Relaxed structures from a DFT study of In on Ga's site at the Ga core of the 30° Shockley partial in GaP (F-43m)

They can include metastable forms and reference structures, such as a clean host or a free molecule. Learned potentials proposed many of the starting structures, and made any amorphous part.

The defect in the perfect supercell (Ga287InP288, charge -2), relaxed in r2SCAN:
576
Lattice="20.0321 -18.8864 0 20.0321 18.8864 0 0 0 15.4207" pbc="T T T"
P 20.032 -16.526 0
Ga 22.258 -15.741 0.001
P 15.58 -13.375 0.001
P 22.255 -13.38 0.001
Ga 17.806 -12.591 0
Ga 24.48 -12.595 0.001
P 11.129 -10.229 0
P 17.805 -10.23 0
P 24.478 -10.234 0.001
Ga 13.354 -9.443 0
Ga 20.03 -9.445 0
Ga 26.702 -9.448 0.002
P 13.354 -7.083 0
P 20.028 -7.084 0
P 26.68 -7.086 0.012
Ga 8.904 -6.296 0
Ga 15.58 -6.297 0
Ga 22.253 -6.297 0
Ga 28.898 -6.298 0.018
P 8.904 -3.935 0
P 15.581 -3.936 0
P 22.257 -3.936 0
P 28.934 -3.934 0.001
P 35.614 -3.935 0.001
Ga 17.806 -3.15 0
Ga 4.453 -3.149 0
Ga 11.13 -3.149 0
Ga 24.482 -3.149 0
Ga 31.15 -3.112 0.018
P 4.452 -0.788 0
P 11.129 -0.788 0
P 17.807 -0.79 0
P 24.484 -0.788 0
P 31.154 -0.759 0.013
P 37.841 -0.786 0.001
Ga 0.002 -0.001 0.001
Ga 6.678 -0.002 0
Ga 13.355 -0.002 0
Ga 20.032 -0.002 0
Ga 26.709 0 0.001
Ga 33.388 0.007 0.002
P 6.677 2.358 0
P 13.356 2.358 0
P 20.033 2.359 0
P 26.709 2.361 0
P 33.387 2.367 0.002
Ga 8.903 3.144 0
Ga 15.582 3.143 -0.001
Ga 22.259 3.146 0
Ga 28.934 3.152 0.001
Ga 35.614 3.151 0.001
P 8.902 5.504 0
P 15.583 5.503 0
P 22.259 5.507 0
P 28.935 5.512 0
Ga 11.129 6.291 0.001
Ga 17.808 6.292 0
Ga 24.484 6.295 0
Ga 31.161 6.297 0
P 11.129 8.653 0
P 17.809 8.653 0
P 24.485 8.656 0
Ga 13.368 9.409 0.021
Ga 20.035 9.442 0
Ga 26.71 9.444 0
P 20.037 11.803 0.001
P 26.711 11.804 0
Ga 15.617 12.588 0.022
Ga 22.262 12.59 0
P 22.259 14.951 0
Ga 17.809 15.739 0.001
P 13.424 11.754 0.114
Ga 18.919 -15.74 1.928
P 18.918 -13.379 1.928
P 25.596 -13.379 1.928
Ga 14.467 -12.59 1.928
Ga 21.143 -12.593 1.928
P 14.467 -10.229 1.928
P 21.142 -10.232 1.928
P 27.821 -10.232 1.928
Ga 10.016 -9.443 1.928
Ga 16.692 -9.444 1.928
Ga 23.366 -9.446 1.929
P 10.017 -7.082 1.927
P 16.692 -7.083 1.928
P 23.358 -7.085 1.932
P 30.047 -7.084 1.928
Ga 12.242 -6.296 1.927
Ga 18.917 -6.297 1.928
Ga 25.578 -6.296 1.937
P 5.566 -3.935 1.928
P 12.242 -3.935 1.927
P 18.919 -3.937 1.927
P 25.593 -3.935 1.929
P 32.274 -3.934 1.928
Ga 7.791 -3.149 1.928
Ga 14.468 -3.149 1.927
Ga 21.144 -3.149 1.928
Ga 27.82 -3.147 1.929
Ga 34.501 -3.148 1.928
P 1.115 -0.787 1.929
P 7.791 -0.788 1.928
P 14.468 -0.789 1.927
P 21.145 -0.789 1.927
P 27.821 -0.785 1.93
P 34.5 -0.786 1.928
Ga 3.34 -0.001 1.928
Ga 10.017 -0.002 1.928
Ga 16.694 -0.004 1.927
Ga 23.37 -0.001 1.927
Ga 30.042 0.017 1.937
Ga 36.726 0 1.928
P 3.339 2.36 1.928
P 10.016 2.358 1.928
P 16.695 2.356 1.927
P 23.371 2.36 1.927
P 30.045 2.373 1.933
P 36.725 2.361 1.928
Ga 5.565 3.146 1.928
Ga 12.242 3.144 1.928
Ga 18.92 3.145 1.927
Ga 25.596 3.148 1.928
Ga 32.273 3.152 1.929
P 12.243 5.504 1.929
P 18.921 5.506 1.927
P 25.597 5.508 1.928
P 32.274 5.512 1.929
Ga 7.79 6.293 1.927
Ga 14.475 6.276 1.936
Ga 21.147 6.293 1.927
Ga 27.822 6.297 1.928
P 14.48 8.631 1.943
P 21.148 8.654 1.928
P 27.823 8.658 1.928
Ga 10.015 9.441 1.928
Ga 16.701 9.437 1.931
Ga 23.373 9.442 1.927
P 16.721 11.8 1.944
P 23.375 11.803 1.927
Ga 18.939 12.59 1.936
Ga 25.599 12.591 1.927
P 18.923 14.951 1.929
Ga 21.148 15.739 1.928
Ga 32.276 -6.298 1.962
P 20.032 -16.527 3.855
Ga 22.258 -15.74 3.855
P 15.58 -13.378 3.856
P 22.257 -13.379 3.855
Ga 17.805 -12.592 3.855
Ga 24.483 -12.592 3.855
P 11.129 -10.229 3.856
P 17.804 -10.232 3.856
P 24.482 -10.231 3.855
Ga 13.354 -9.443 3.855
Ga 20.029 -9.445 3.856
Ga 26.708 -9.444 3.855
P 13.354 -7.083 3.855
P 20.026 -7.084 3.857
P 26.706 -7.083 3.856
Ga 8.905 -6.295 3.855
Ga 15.579 -6.297 3.855
Ga 22.25 -6.297 3.858
Ga 28.933 -6.297 3.855
P 8.904 -3.935 3.855
P 15.58 -3.936 3.855
P 22.256 -3.936 3.856
P 28.934 -3.935 3.855
P 35.614 -3.936 3.856
Ga 17.806 -3.151 3.854
Ga 4.454 -3.148 3.855
Ga 11.13 -3.149 3.855
Ga 24.481 -3.147 3.856
Ga 31.16 -3.146 3.855
P 4.453 -0.787 3.856
P 11.13 -0.789 3.855
P 17.807 -0.791 3.854
P 24.482 -0.787 3.856
P 31.159 -0.784 3.856
P 37.839 -0.788 3.855
Ga 0.001 -0.001 3.855
Ga 6.679 -0.001 3.855
Ga 13.355 -0.003 3.855
Ga 20.032 -0.002 3.854
Ga 26.707 0.001 3.856
Ga 33.386 0.001 3.856
P 6.678 2.36 3.855
P 13.356 2.357 3.855
P 20.034 2.358 3.854
P 26.708 2.362 3.856
P 33.386 2.361 3.856
Ga 8.904 3.146 3.855
Ga 15.584 3.137 3.857
Ga 22.259 3.146 3.854
Ga 35.612 3.147 3.855
Ga 28.932 3.155 3.859
P 8.904 5.507 3.855
P 15.588 5.495 3.861
P 22.26 5.507 3.855
P 28.933 5.514 3.857
Ga 11.13 6.293 3.855
Ga 17.811 6.29 3.857
Ga 24.485 6.295 3.855
Ga 31.16 6.297 3.856
P 11.13 8.654 3.856
P 17.813 8.651 3.858
P 24.486 8.656 3.855
Ga 13.357 9.437 3.858
Ga 20.038 9.44 3.857
Ga 26.71 9.444 3.855
P 13.361 11.799 3.874
P 20.046 11.801 3.861
P 26.712 11.805 3.855
Ga 15.587 12.589 3.858
Ga 22.268 12.59 3.858
P 22.261 14.951 3.856
Ga 17.808 15.737 3.855
Ga 18.919 -15.74 5.783
P 18.919 -13.379 5.783
P 25.597 -13.379 5.783
Ga 14.467 -12.592 5.783
Ga 21.144 -12.593 5.783
P 14.466 -10.231 5.783
P 21.143 -10.232 5.783
P 27.822 -10.231 5.783
Ga 10.016 -9.442 5.783
Ga 16.691 -9.445 5.783
Ga 23.369 -9.445 5.783
P 10.017 -7.082 5.783
P 16.689 -7.084 5.783
P 23.367 -7.083 5.783
P 30.047 -7.083 5.783
Ga 12.242 -6.296 5.783
Ga 18.913 -6.297 5.782
Ga 25.594 -6.297 5.783
Ga 32.274 -6.297 5.783
P 5.567 -3.934 5.783
P 12.242 -3.936 5.783
P 18.918 -3.937 5.783
P 25.595 -3.935 5.783
P 32.273 -3.934 5.783
Ga 14.468 -3.15 5.783
Ga 7.792 -3.148 5.783
Ga 21.143 -3.149 5.783
Ga 27.821 -3.148 5.783
Ga 34.5 -3.149 5.783
P 1.114 -0.788 5.783
P 7.792 -0.787 5.783
P 14.468 -0.79 5.783
P 21.144 -0.788 5.783
P 27.821 -0.787 5.783
P 34.499 -0.787 5.783
Ga 3.34 -0.001 5.783
Ga 10.017 -0.001 5.783
Ga 16.695 -0.008 5.782
Ga 23.369 0 5.783
Ga 30.047 0.001 5.783
Ga 36.726 -0.001 5.783
P 3.339 2.36 5.783
P 10.017 2.36 5.783
P 16.698 2.351 5.783
P 23.37 2.36 5.783
P 30.047 2.363 5.783
P 36.725 2.36 5.783
Ga 5.565 3.147 5.783
Ga 12.243 3.145 5.783
Ga 18.922 3.143 5.783
Ga 25.595 3.148 5.783
Ga 32.273 3.148 5.783
P 12.244 5.506 5.783
P 18.924 5.503 5.783
P 25.597 5.509 5.783
P 32.273 5.509 5.783
Ga 7.791 6.294 5.783
Ga 14.471 6.288 5.783
Ga 21.149 6.292 5.783
Ga 27.82 6.3 5.783
P 14.473 8.649 5.783
P 21.151 8.653 5.783
P 27.822 8.659 5.783
Ga 10.016 9.442 5.783
Ga 16.698 9.439 5.783
Ga 23.375 9.442 5.783
P 16.701 11.801 5.783
P 23.381 11.803 5.783
Ga 18.927 12.589 5.783
Ga 25.603 12.591 5.783
P 18.922 14.95 5.783
Ga 21.147 15.738 5.783
P 20.032 -16.527 7.71
Ga 22.258 -15.74 7.71
P 15.58 -13.378 7.71
P 22.257 -13.379 7.71
Ga 17.805 -12.592 7.71
Ga 24.483 -12.592 7.71
P 11.129 -10.229 7.71
P 17.804 -10.232 7.71
P 24.482 -10.232 7.71
Ga 13.354 -9.443 7.71
Ga 20.029 -9.445 7.71
Ga 26.708 -9.444 7.71
P 13.354 -7.083 7.711
P 20.026 -7.084 7.708
P 26.706 -7.083 7.71
Ga 8.905 -6.295 7.711
Ga 15.579 -6.297 7.711
Ga 22.249 -6.297 7.707
Ga 28.933 -6.297 7.71
P 8.904 -3.935 7.711
P 15.58 -3.936 7.711
P 22.256 -3.936 7.71
P 28.934 -3.935 7.711
P 35.614 -3.936 7.71
Ga 17.806 -3.151 7.711
Ga 4.454 -3.148 7.71
Ga 11.13 -3.149 7.71
Ga 24.481 -3.148 7.709
Ga 31.16 -3.146 7.71
P 4.453 -0.787 7.71
P 11.13 -0.789 7.71
P 17.807 -0.791 7.711
P 24.482 -0.787 7.71
P 31.159 -0.784 7.71
P 37.839 -0.788 7.711
Ga 0.001 -0.001 7.71
Ga 6.679 -0.001 7.71
Ga 13.355 -0.003 7.71
Ga 20.032 -0.002 7.711
Ga 26.707 0.001 7.709
Ga 33.386 0.001 7.71
P 6.678 2.36 7.71
P 13.356 2.357 7.71
P 20.033 2.358 7.711
P 26.708 2.362 7.71
P 33.386 2.361 7.71
Ga 8.904 3.146 7.71
Ga 15.584 3.137 7.708
Ga 22.258 3.146 7.711
Ga 35.612 3.147 7.71
Ga 28.932 3.154 7.707
P 8.904 5.507 7.71
P 15.588 5.495 7.705
P 22.26 5.507 7.712
P 28.934 5.514 7.709
Ga 11.13 6.293 7.71
Ga 17.811 6.29 7.709
Ga 24.485 6.295 7.711
Ga 31.16 6.297 7.71
P 11.13 8.654 7.71
P 17.813 8.651 7.708
P 24.486 8.656 7.711
Ga 13.357 9.436 7.707
Ga 20.038 9.44 7.709
Ga 26.71 9.444 7.711
P 13.361 11.799 7.692
P 20.046 11.801 7.705
P 26.712 11.805 7.712
Ga 15.587 12.589 7.707
Ga 22.268 12.59 7.708
P 22.261 14.951 7.71
Ga 17.808 15.737 7.71
Ga 18.919 -15.74 9.638
P 18.918 -13.379 9.638
P 25.596 -13.379 9.638
Ga 14.467 -12.59 9.637
Ga 21.143 -12.593 9.637
P 14.467 -10.229 9.638
P 21.142 -10.232 9.637
P 27.821 -10.232 9.638
Ga 10.016 -9.443 9.638
Ga 16.692 -9.444 9.638
Ga 23.366 -9.446 9.636
P 10.017 -7.082 9.639
P 16.692 -7.083 9.638
P 23.357 -7.085 9.633
P 30.047 -7.084 9.638
Ga 12.242 -6.296 9.638
Ga 18.917 -6.297 9.637
Ga 25.578 -6.296 9.629
Ga 32.276 -6.298 9.604
P 5.566 -3.935 9.638
P 12.242 -3.935 9.638
P 18.919 -3.937 9.638
P 25.593 -3.935 9.636
P 32.274 -3.934 9.638
Ga 7.791 -3.149 9.638
Ga 14.468 -3.149 9.638
Ga 21.144 -3.15 9.638
Ga 27.82 -3.147 9.637
Ga 34.501 -3.148 9.637
P 1.115 -0.787 9.638
P 7.791 -0.788 9.638
P 14.468 -0.789 9.638
P 21.145 -0.789 9.638
P 27.821 -0.785 9.637
P 34.5 -0.786 9.638
Ga 3.34 -0.001 9.638
Ga 10.017 -0.002 9.637
Ga 16.694 -0.004 9.638
Ga 23.37 -0.001 9.638
Ga 30.042 0.016 9.629
Ga 36.726 0 9.638
P 3.339 2.36 9.638
P 10.016 2.358 9.637
P 16.695 2.356 9.638
P 23.371 2.36 9.639
P 30.045 2.373 9.634
P 36.725 2.361 9.638
Ga 5.565 3.146 9.638
Ga 12.242 3.144 9.637
Ga 18.92 3.145 9.638
Ga 25.596 3.148 9.638
Ga 32.273 3.152 9.637
P 12.243 5.504 9.637
P 18.921 5.505 9.639
P 25.597 5.508 9.639
P 32.274 5.512 9.637
Ga 7.79 6.293 9.638
Ga 14.475 6.276 9.629
Ga 21.147 6.293 9.638
Ga 27.822 6.297 9.638
P 14.48 8.63 9.622
P 21.148 8.654 9.639
P 27.823 8.658 9.639
Ga 10.015 9.441 9.637
Ga 16.7 9.437 9.635
Ga 23.373 9.442 9.638
P 16.721 11.8 9.622
P 23.375 11.803 9.639
Ga 18.939 12.59 9.63
Ga 25.599 12.591 9.639
P 18.923 14.951 9.637
Ga 21.148 15.739 9.638
Ga 28.897 -6.298 11.547
Ga 31.15 -3.113 11.547
Ga 13.369 9.409 11.544
P 13.424 11.754 11.452
Ga 15.616 12.588 11.545
P 20.032 -16.526 11.565
Ga 22.258 -15.741 11.565
P 15.58 -13.375 11.565
P 22.256 -13.38 11.565
Ga 17.806 -12.591 11.565
Ga 24.48 -12.595 11.565
P 11.129 -10.229 11.566
P 17.805 -10.23 11.565
P 24.477 -10.234 11.564
Ga 13.354 -9.443 11.566
Ga 20.03 -9.445 11.565
Ga 26.702 -9.448 11.563
P 13.354 -7.083 11.566
P 20.028 -7.084 11.565
P 26.68 -7.086 11.553
Ga 8.904 -6.296 11.566
Ga 15.58 -6.297 11.566
Ga 22.253 -6.297 11.565
P 8.904 -3.935 11.566
P 15.581 -3.936 11.566
P 22.257 -3.936 11.565
P 28.933 -3.934 11.565
P 35.614 -3.935 11.565
Ga 17.806 -3.15 11.565
Ga 4.453 -3.149 11.566
Ga 11.13 -3.149 11.566
Ga 24.482 -3.149 11.565
P 4.452 -0.788 11.566
P 11.129 -0.788 11.566
P 17.807 -0.79 11.566
P 24.484 -0.788 11.566
P 31.154 -0.759 11.554
P 37.841 -0.786 11.566
Ga 0.002 -0.001 11.565
Ga 6.678 -0.002 11.565
Ga 13.355 -0.002 11.566
Ga 20.032 -0.002 11.566
Ga 26.709 0.001 11.565
Ga 33.388 0.007 11.564
P 6.677 2.358 11.566
P 13.355 2.358 11.566
P 20.033 2.359 11.566
P 26.709 2.361 11.566
P 33.387 2.367 11.565
Ga 8.903 3.144 11.565
Ga 15.582 3.143 11.566
Ga 22.259 3.146 11.566
Ga 28.934 3.152 11.565
Ga 35.614 3.151 11.565
P 8.902 5.504 11.565
P 15.583 5.503 11.565
P 22.259 5.507 11.566
P 28.935 5.512 11.566
Ga 11.129 6.291 11.565
Ga 17.808 6.292 11.565
Ga 24.484 6.295 11.566
Ga 31.161 6.297 11.566
P 11.129 8.653 11.565
P 17.809 8.653 11.566
P 24.485 8.656 11.566
Ga 20.035 9.441 11.566
Ga 26.71 9.444 11.566
P 20.037 11.803 11.566
P 26.711 11.804 11.566
Ga 22.262 12.59 11.566
P 22.26 14.951 11.566
Ga 17.809 15.739 11.565
Ga 18.924 -15.734 13.493
P 18.92 -13.375 13.493
P 25.587 -13.389 13.493
Ga 14.467 -12.59 13.493
Ga 21.145 -12.591 13.493
P 27.801 -10.254 13.493
P 14.467 -10.23 13.493
P 21.143 -10.231 13.493
Ga 10.016 -9.443 13.493
Ga 16.693 -9.444 13.493
Ga 23.368 -9.445 13.493
P 10.017 -7.082 13.493
P 16.692 -7.083 13.493
P 23.364 -7.084 13.493
P 29.912 -7.132 13.493
Ga 12.242 -6.296 13.493
Ga 18.917 -6.297 13.493
Ga 25.588 -6.296 13.493
In 32.273 -6.296 13.493
P 5.566 -3.935 13.493
P 12.242 -3.935 13.493
P 18.919 -3.937 13.493
P 25.595 -3.935 13.493
P 32.274 -3.791 13.494
Ga 7.791 -3.148 13.493
Ga 14.468 -3.149 13.493
Ga 21.144 -3.149 13.493
Ga 27.82 -3.147 13.493
Ga 34.522 -3.113 13.493
P 1.113 -0.789 13.493
P 7.791 -0.788 13.493
P 14.468 -0.789 13.493
P 21.145 -0.789 13.493
P 27.822 -0.786 13.493
P 34.514 -0.76 13.493
Ga 3.338 -0.004 13.493
Ga 10.017 -0.002 13.493
Ga 16.694 -0.004 13.493
Ga 23.371 -0.001 13.493
Ga 30.045 0.008 13.493
Ga 36.737 0.015 13.493
P 3.336 2.356 13.493
P 10.017 2.359 13.493
P 16.695 2.357 13.493
P 23.371 2.36 13.493
P 30.047 2.368 13.493
P 36.731 2.372 13.493
Ga 5.56 3.139 13.493
Ga 12.242 3.145 13.493
Ga 18.92 3.145 13.493
Ga 25.597 3.148 13.493
Ga 32.274 3.15 13.493
P 12.243 5.506 13.493
P 18.921 5.506 13.493
P 25.597 5.508 13.493
P 32.274 5.511 13.493
Ga 7.779 6.277 13.493
Ga 14.47 6.29 13.493
Ga 21.146 6.294 13.493
Ga 27.822 6.297 13.493
P 14.47 8.652 13.493
P 21.147 8.655 13.493
P 27.823 8.658 13.493
Ga 9.99 9.409 13.493
Ga 16.696 9.44 13.493
Ga 23.373 9.442 13.493
P 16.697 11.802 13.493
P 23.375 11.803 13.493
Ga 18.923 12.589 13.493
Ga 25.599 12.591 13.493
P 18.92 14.95 13.493
Ga 21.146 15.737 13.493
